Computed values

- BiRuO3 [R3m, #160]: MACE-MPA-0 (machine-learned potential) frequency of the lowest Γ-point optical mode (negative values denote imaginary frequencies) 80.36 cm^-1
- C [Fmmm, #69]: rVV10 frequency of the lowest Γ-point optical mode (negative values denote imaginary frequencies) 861.1 cm^-1
- GaAlAs2 [P3m1]: DFT (PBEsol) frequency of the lowest Γ-point optical mode (negative values denote imaginary frequencies) 61.40 cm^-1
- Sr3Hg3As2P [P-6, #174]: PET-OMat-S (machine-learned potential) frequency of the lowest Γ-point optical mode (negative values denote imaginary frequencies) -72.36 cm^-1
- WRuIrCo [Pmmm, #47], +1.5% uniaxial strain along [100]: DFT (PBEsol) frequency of the lowest Γ-point optical mode (negative values denote imaginary frequencies) 98.02 cm^-1
- cubic perovskite CsPbF3, -1% uniaxial strain along [001]: DFT (PBEsol) frequency of the lowest Γ-point optical mode (negative values denote imaginary frequencies) -79.45 cm^-1
- GeSi2 [P3m1, #156]: revPBE frequency of the lowest Γ-point optical mode (negative values denote imaginary frequencies) 75.08 cm^-1
- L11 NiCu [R-3m, #166], at 1.5 GPa: PET-OMat-S (machine-learned potential) frequency of the lowest Γ-point optical mode (negative values denote imaginary frequencies) 138.8 cm^-1